Calculated properties

formula, symmetry, method, ρ_calc [g cm⁻³], energy relative to the most stable decomposition products [meV atom⁻¹], E_coh [eV/atom], electronic density of states at the Fermi level N(E_F) [per eV per atom], observed
NaPd3Sn2, P6mm, DFT (r2SCAN), 7.86, -1, 3.80, 0.51, "NaPd3Sn2 (CeCo3B2 type, P6/mmm): density 7.8 g/cm³ (directly measured, not X-ray density)"
Sc3GaO, "Pm-3m, #221", DFT (r2SCAN), 4.49, -27, 5.19, 0.58, -